Calculated properties

r2SCAN predicts that Na$_{4}$NpO$_{4}$ (space group C2/m) has an electron density-of-states effective mass of 0.79 mₑ, a conduction band effective density of states N$_{c}$ at 300 K of 1.8e+19 cm^-3, a splitting between the lowest CB and the next like-spin CB of 1.08 eV, a hole density-of-states effective mass of 26 mₑ, an effective valence band density of states (300 K) of 3.3e+21 cm^-3 and a separation of the two highest valence bands in the VBM spin channel of 0.00 eV.
r2SCAN+U gives SrBiMnSbO$_{6}$ (space group Pc) an electron density-of-states effective mass of 1.5 mₑ, a conduction band effective density of states N$_{c}$ at 300 K of 4.4e+19 cm^-3, a splitting between the lowest CB and the next like-spin CB of 0.16 eV, a hole mass of 6.8 mₑ, a hole density-of-states effective mass of 8.0 mₑ and an effective valence band density of states (300 K) of 5.6e+20 cm^-3.
r2SCAN predicts that Eu$_{2}$(CN$_{2}$)Cl$_{2}$ (space group C2/m) has an electron density-of-states effective mass of 2.5 mₑ, a conduction band effective density of states N$_{c}$ at 300 K of 9.7e+19 cm^-3, a splitting between the lowest CB and the next like-spin CB of 0.27 eV, an energy separation to the opposite-spin conduction band minimum of 0.41 eV, a hole mass of 21 mₑ and a hole density-of-states effective mass of 9.8 mₑ.
r2SCAN predicts that Ba$_{2}$BiRuO$_{6}$ (space group P6$_{3}$/mmc) has an electron density-of-states effective mass of 7.7 mₑ, a conduction band effective density of states N$_{c}$ at 300 K of 5.4e+20 cm^-3, a splitting between the lowest CB and the next like-spin CB of 0.00 eV, a hole mass of 0.42 mₑ, a hole density-of-states effective mass of 0.56 mₑ and an effective valence band density of states (300 K) of 1.1e+19 cm^-3.
r2SCAN predicts that NaLi6TaO6 (space group R-3m) has an electron density-of-states effective mass of 0.78 mₑ, a conduction band effective density of states N$_{c}$ at 300 K of 1.7e+19 cm^-3, an E$_{CB2}$ − E$_{CB1}$ of 0.72 eV, a hole mass of 2.0 mₑ, a hole density-of-states effective mass of 2.2 mₑ and an effective valence band density of states (300 K) of 8e+19 cm^-3.
r2SCAN gives GdGeSbO6 (space group P312) an electron density-of-states effective mass of 0.26 mₑ, a conduction band effective density of states N$_{c}$ at 300 K of 3.3e+18 cm^-3, a splitting between the lowest CB and the next like-spin CB of 2.49 eV, an energy separation to the opposite-spin conduction band minimum of 0.11 eV, a hole mass of 4.3 mₑ and a hole density-of-states effective mass of 11 mₑ.
r2SCAN gives YNb3S6 (space group P63/mcm) an electron density-of-states effective mass of 1.1 mₑ, a conduction band effective density of states N$_{c}$ at 300 K of 2.8e+19 cm^-3, an E$_{CB2}$ − E$_{CB1}$ of 0.45 eV, a hole mass of 0.52 mₑ, a hole density-of-states effective mass of 0.52 mₑ and an effective valence band density of states (300 K) of 9.3e+18 cm^-3.
r2SCAN+rVV10 predicts that K$_{2}$MgS$_{2}$ (space group Ibam) has an electron density-of-states effective mass of 0.33 mₑ, a conduction band effective density of states N$_{c}$ at 300 K of 4.8e+18 cm^-3, an E$_{CB2}$ − E$_{CB1}$ of 1.44 eV, a hole mass of 2.4 mₑ, a hole density-of-states effective mass of 3.6 mₑ and an effective valence band density of states (300 K) of 1.7e+20 cm^-3.
r2SCAN+rVV10 gives C$_{16}$H$_{11}$BrO$_{2}$ (space group P-1) an electron density-of-states effective mass of 4.4 mₑ, a conduction band effective density of states N$_{c}$ at 300 K of 2.3e+20 cm^-3, an E$_{CB2}$ − E$_{CB1}$ of 0.11 eV, a hole mass of 4.5 mₑ, a hole density-of-states effective mass of 4.7 mₑ and an effective valence band density of states (300 K) of 2.5e+20 cm^-3.
r2SCAN+U+rVV10 predicts that RbBiNiCl$_{6}$ (space group P312) has an electron density-of-states effective mass of 12 mₑ, a conduction band effective density of states N$_{c}$ at 300 K of 9.8e+20 cm^-3, a splitting between the lowest CB and the next like-spin CB of 0.03 eV, an energy separation to the opposite-spin conduction band minimum of 1.02 eV, a hole mass of 20 mₑ and a hole density-of-states effective mass of 15 mₑ.
r2SCAN+rVV10 predicts that Tl$_{2}$U$_{2}$Se$_{5}$ (space group Cmce) has an electron density-of-states effective mass of 7.5 mₑ, a conduction band effective density of states N$_{c}$ at 300 K of 5.1e+20 cm^-3, a splitting between the lowest CB and the next like-spin CB of 0.00 eV, an energy separation to the opposite-spin conduction band minimum of 0.77 eV, a hole mass of 3.6 mₑ and a hole density-of-states effective mass of 2.0 mₑ.
r2SCAN predicts that Na$_{2}$CdSiO$_{4}$ (space group I-4) has an electron density-of-states effective mass of 0.44 mₑ, a conduction band effective density of states N$_{c}$ at 300 K of 7.3e+18 cm^-3, an E$_{CB2}$ − E$_{CB1}$ of 4.31 eV, a hole mass of 4.6 mₑ, a hole density-of-states effective mass of 7.7 mₑ and an effective valence band density of states (300 K) of 5.4e+20 cm^-3.
r2SCAN+rVV10 gives LiNpI$_{6}$ (space group P-31m) an electron density-of-states effective mass of 2.2 mₑ, a conduction band effective density of states N$_{c}$ at 300 K of 8.1e+19 cm^-3, a splitting between the lowest CB and the next like-spin CB of 0.06 eV, a hole mass of 2.8 mₑ, a hole density-of-states effective mass of 3.6 mₑ and an effective valence band density of states (300 K) of 1.7e+20 cm^-3.
r2SCAN predicts that La$_{2}$MnO$_{2}$Se$_{2}$ (space group Cmc2$_{1}$) has an electron density-of-states effective mass of 1.1 mₑ, a conduction band effective density of states N$_{c}$ at 300 K of 2.9e+19 cm^-3, a splitting between the lowest CB and the next like-spin CB of 0.36 eV, a hole mass of 3.5 mₑ, a hole density-of-states effective mass of 4.8 mₑ and an effective valence band density of states (300 K) of 2.7e+20 cm^-3.
r2SCAN+rVV10 predicts that Be$_{2}$ICl$_{3}$ (space group Cm) has an electron density-of-states effective mass of 0.70 mₑ, a conduction band effective density of states N$_{c}$ at 300 K of 1.5e+19 cm^-3, an E$_{CB2}$ − E$_{CB1}$ of 0.22 eV, a hole mass of 9.3 mₑ, a hole density-of-states effective mass of 16 mₑ and an effective valence band density of states (300 K) of 1.6e+21 cm^-3.
r2SCAN gives Hf2ON2 (space group P1) an electron density-of-states effective mass of 0.68 mₑ, a conduction band effective density of states N$_{c}$ at 300 K of 1.4e+19 cm^-3, an E$_{CB2}$ − E$_{CB1}$ of 0.63 eV, a hole mass of 2.1 mₑ, a hole density-of-states effective mass of 3.0 mₑ and an effective valence band density of states (300 K) of 1.3e+20 cm^-3.
r2SCAN+rVV10 gives C11H14N2O7S (space group P21) an electron density-of-states effective mass of 13 mₑ, a conduction band effective density of states N$_{c}$ at 300 K of 1.2e+21 cm^-3, an E$_{CB2}$ − E$_{CB1}$ of 0.00 eV, a hole mass of 34 mₑ, a hole density-of-states effective mass of 21 mₑ and an effective valence band density of states (300 K) of 2.4e+21 cm^-3.
r2SCAN gives Rb$_{2}$BeSiO$_{4}$ (space group Fddd) an electron density-of-states effective mass of 0.45 mₑ, a conduction band effective density of states N$_{c}$ at 300 K of 7.5e+18 cm^-3, an E$_{CB2}$ − E$_{CB1}$ of 1.50 eV, a hole mass of 4.5 mₑ, a hole density-of-states effective mass of 8.7 mₑ and an effective valence band density of states (300 K) of 6.5e+20 cm^-3.
r2SCAN+rVV10 gives Y2SiAt2 (space group R-3m) an electron density-of-states effective mass of 1.7 mₑ, a conduction band effective density of states N$_{c}$ at 300 K of 5.4e+19 cm^-3, an E$_{CB2}$ − E$_{CB1}$ of 2.49 eV, a hole mass of 0.73 mₑ, a hole density-of-states effective mass of 1.5 mₑ and an effective valence band density of states (300 K) of 4.6e+19 cm^-3.
r2SCAN+rVV10 predicts that C$_{18}$H$_{13}$BrN$_{2}$O (space group P-1) has an electron density-of-states effective mass of 4.6 mₑ, a conduction band effective density of states N$_{c}$ at 300 K of 2.4e+20 cm^-3, an E$_{CB2}$ − E$_{CB1}$ of 0.02 eV, a hole mass of 5.6 mₑ, a hole density-of-states effective mass of 3.9 mₑ and an effective valence band density of states (300 K) of 1.9e+20 cm^-3.
r2SCAN gives K$_{2}$B$_{12}$F$_{12}$ (space group C2/c) an electron density-of-states effective mass of 0.74 mₑ, a conduction band effective density of states N$_{c}$ at 300 K of 1.6e+19 cm^-3, an E$_{CB2}$ − E$_{CB1}$ of 0.59 eV, a hole density-of-states effective mass of 28 mₑ, an effective valence band density of states (300 K) of 3.7e+21 cm^-3 and a VB1–VB2 splitting of 0.00 eV.
r2SCAN+rVV10 predicts that FrAgPuS$_{3}$ (space group Cmcm) has an electron density-of-states effective mass of 6.4 mₑ, a conduction band effective density of states N$_{c}$ at 300 K of 4.1e+20 cm^-3, a splitting between the lowest CB and the next like-spin CB of 0.00 eV, an energy separation to the opposite-spin conduction band minimum of 1.33 eV, a hole mass of 1.8 mₑ and a hole density-of-states effective mass of 1.9 mₑ.
r2SCAN predicts that Na$_{2}$ZnS$_{2}$ (space group Ibam) has an electron density-of-states effective mass of 0.28 mₑ, a conduction band effective density of states N$_{c}$ at 300 K of 3.6e+18 cm^-3, an E$_{CB2}$ − E$_{CB1}$ of 1.23 eV, a hole mass of 1.7 mₑ, a hole density-of-states effective mass of 2.4 mₑ and an effective valence band density of states (300 K) of 9.3e+19 cm^-3.
r2SCAN+rVV10 gives Rb$_{6}$ZnCl$_{8}$ (space group R-3) an electron density-of-states effective mass of 0.55 mₑ, a conduction band effective density of states N$_{c}$ at 300 K of 1e+19 cm^-3, an E$_{CB2}$ − E$_{CB1}$ of 1.46 eV, a hole mass of 23 mₑ, a hole density-of-states effective mass of 25 mₑ and an effective valence band density of states (300 K) of 3.2e+21 cm^-3.